First-principles data

formula & symmetry & theory & cell volume per atom [A^3/atom] \\
\hline
NiPd & P$\bar{6}$m2 & GGA-PBEsol & 12.8 \\